LiNbRhIn [F-43m]
functional: r2SCAN shifted to the HSE06 gap
linear absorption coefficient (direct transitions, 589 nm): 81 per μm
η_max of an ideal 0.5 μm thick solar cell (direct transitions only): 22.0 %

Mg₂RhGa₆ [P-3m1]
functional: r2SCAN meta-GGA
Re(ε) at 633 nm: -7.8
ε2 at 633 nm: 26

ScZr₂ [C2/m]
functional: r2SCAN meta-GGA
Re(ε) at 633 nm: 0.52
ε2 at 633 nm: 28

BaAu₃In [Cmcm]
functional: r2SCAN meta-GGA
ρλ figure of merit along the worst transport axis: 34.8 ×10⁻¹⁶ Ω m²

Ho3Al5O12 [Ia-3d]
functional: r2SCAN meta-GGA
oxygen electric field gradient (Vzz): 2.55 ×10²¹ V/m²
(Vxx − Vyy)/Vzz at the O site: 0.92
magnitude of the O quadrupole coupling constant: 1.58 MHz
maximum oxygen nuclear quadrupole resonance (NQR) frequency: 0.423 MHz

Mg₄InSn₅ [P4/mmm]
functional: r2SCAN meta-GGA
shear modulus: 8.2 GPa
modulus of elasticity in tension: 23.2 GPa
Poisson coefficient: 0.42
density ρ: 5.50 g cm⁻³
bulk modulus −V(∂P/∂V): 46.6 GPa
universal anisotropy: 1.1

NiInO₃ [Pnma]
functional: r2SCAN+U
Ni 3d orbital occupancy per atom: 8.1
normalized first moment of the occupied Ni 3d projected density of states about EF: -3.66 eV
In 5s orbital occupancy per atom: 0.6
normalized first moment of the occupied In 5s projected density of states about EF: -5.45 eV
In 5p orbital occupancy per atom: 0.7
normalized first moment of the occupied In 5p projected density of states about EF: -4.03 eV

YbZnF₄ [P2₁/c]
functional: r2SCAN meta-GGA
first-neighbor distance r(Zn–F): 2.03 Å
first-neighbor distance r(Yb–F): 2.23 Å

TiCu₄Au [F-43m]
functional: r2SCAN meta-GGA
intraband plasma frequency: 3.62 eV
Fermi-surface rms average of vF: 2.86 ×10⁵ m/s
interconnect figure of merit ρλ: 11.2 ×10⁻¹⁶ Ω m²

Rb₂Np₂TiS₆ [C2/m]
functional: r2SCAN+rVV10
mean atomic volume: 28 A^3/atom

RbB₃O₅ [C2/c]
functional: r2SCAN meta-GGA
Rb 4p orbital occupancy per atom: 6.0
occupied Rb 4p band center relative to the valence band maximum: -8.75 eV
B 2p orbital occupancy per atom: 1.1
occupied B 2p band center relative to the valence band maximum: -5.35 eV
O 2p orbital occupancy per atom: 4.9
occupied O 2p band center relative to the valence band maximum: -3.22 eV

Fe₂Rh₃Pd₂ [Cmmm]
functional: r2SCAN meta-GGA
formation energy per atom: 0.0 eV per atom

BaTaRuAs₂ [I-4m2]
functional: r2SCAN meta-GGA
magnitude of the Ta quadrupole coupling constant: 1587 MHz
maximum tantalum nuclear quadrupole resonance (NQR) frequency: 340 MHz
ruthenium electric field gradient (Vzz): 9.52 ×10²¹ V/m²
(Vxx − Vyy)/Vzz at the Ru site: 0.00
magnitude of the Ru quadrupole coupling constant: 106 MHz
maximum ruthenium nuclear quadrupole resonance (NQR) frequency: 31.8 MHz

ScPd₂Sb [Fm-3m]
functional: r2SCAN meta-GGA
mean atomic volume: 18 A^3/atom

ZnGa₁₄Sn [P4/mmm]
functional: r2SCAN meta-GGA
interband part of Im ε(ω) at a photon energy of 0.5 eV: 153
interband part of Im ε(ω) at a photon energy of 0.75 eV: 72
interband part of Im ε(ω) at a photon energy of 1 eV: 60
interband part of Im ε(ω) at a photon energy of 1.25 eV: 53
interband part of Im ε(ω) at a photon energy of 1.5 eV: 50
interband part of Im ε(ω) at a photon energy of 2 eV: 17

ErTmH₂I₄ [P-6m2]
functional: r2SCAN+rVV10 shifted to the HSE06 gap
remark: 4f levels left out
direct optical absorption onset E_onset at 1 μm⁻¹: 4.14 eV
computed absorption onset relative to the band gap: 0.47 eV
direct optical absorption onset E_onset at 10 μm⁻¹: 4.21 eV
linear absorption coefficient (direct transitions, 589 nm): 0.00 per μm
η_max of an ideal 0.5 μm thick solar cell (direct transitions only): 0.0 %